Simulation summary

compound & system & method & remark & activation energy relative to the separately adsorbed reactants [eV] \\
\hline
reaction Ru(C6H6)(chd)* + O* → Ru(C6H6)* + cyclo[CH(O)CH2CH2CHCHCH]* on Ru(0001) precovered with 7.5 O per nm² & 1.59 nm² cell, chd: 1,3-cyclohexadiene & RPBE//rev-vdW-DF2 & only an estimate, as no saddle converged & 5.18 \\
elementary step MoOCl$_{4}$* + B* ⟶ MoOCl$_{3}$* + BCl* on B-precovered Mo(110) at 23.2 B per nm² & slab cell with a surface area of 1.12 nm² & r2SCAN+rVV10//rev-vdW-DF2 & the same calculation in rev-vdW-DF2 missed its lab check on clean surfaces' barriers; an adsorbed state may be short-lived; the barrier may be too high, as the path starts above the reactants' lowest state; DFT didn't follow the whole path & 1.33 \\